Calculated properties

According to r²SCAN+rVV10, tetragonal AgBi<sub>2</sub>La (P4/nmm, No. 129) has a colour CIELAB (L*) of 77, a colour CIELAB (a*) of -1, a colour CIELAB (b*) of -1 and a colour CIELAB (C*) of 1.
At the DFT-r2SCAN level, Sr5Ir3O12 (P-62m) shows a log moment slope with log volume of 0.10 and a hydrostatic bulk modulus of 123 GPa.
According to DFT-r2SCAN, monoclinic GeInNi<sub>2</sub> (P2<sub>1</sub>/m, No. 11) has an elastic constant (C44) of 58.8 GPa, an elastic constant (C55) of 35.6 GPa, an elastic constant (C66) of 71.2 GPa, an elastic constant (C15) of -11.3 GPa, an elastic constant (C25) of -17.1 GPa and an elastic constant (C35) of -3.8 GPa.
According to DFT-r2SCAN, Ti2OsPdSb2 (I-42d) has an electron mass (in the ab plane) of 1.3 m_e and an electron mass (along c) of 2.2 m_e.
According to DFT-r2SCAN, hexagonal LaSi<sub>2</sub> (P6/mmm, No. 191) has a mean Bader basin volume (La) of 22.5 Å³ and a mean Bader basin volume (Si) of 21.3 Å³.
According to DFT-r2SCAN, Sn4GeS5 (I4) has an energy of formation of -0.3 eV/atom.
At the r²SCAN+U shifted to the HSE06 gap level, monoclinic Cs<sub>2</sub>F<sub>12</sub>Mo<sub>3</sub>Tl (C2/m, No. 12) shows an onset of direct absorption at 1 per μm of 4.33 eV, a theoretical onset above band gap of 1.00 eV, an onset of direct absorption at 10 per μm of 5.70 eV, a direct absorption at 589 nm of 0.00 per μm and an efficiency of an ideal solar cell 0.5 μm thick by direct absorption of 0.2 %.
At the r²SCAN+rVV10 level, K2LiGeCl5 (Cmc21) shows an electron mass (along a) of 1.3 m_e and an electron mass (along c) of 1.8 m_e.